DFT results

orthorhombic Al2AsSb(010) surface [Pmc21], 21.7 Å slab; PET-MAD-S 1.6 (machine-learned potential); γ_surf 0.62 J m⁻²
BaSiO3 [R-3m]; HSE06+BSE; refractive index at 589 nm including excitonic effects 1.997 [lab value: BaSiO3 (amorphous): refractive index = 1.646 (at 589 nm)]